DFT results

Within PBEsol, Ba2Mo2PO5 (space group No. 123) is found to have a computed energy gap of 0.00 eV.

Fe3In (space group No. 223) was studied in PET-OMat-S (machine-learned potential), where its V/N equals 14.0 Å³/atom.

Within r²SCAN, Sc5Ag4Al (space group No. 123) is found to have a c44 of 53.69 GPa, a Hill-averaged Poisson ratio of 0.313, a polycrystalline P-wave velocity of 4.890 km s⁻¹, a polycrystalline shear wave velocity of 2.552 km s⁻¹ and a Debye temperature from elastic constants of 314.0 K.

CaIr2In2 (space group No. 139) was studied in SevenNet-0 (machine-learned potential), where its V/N equals 22.2 Å³/atom.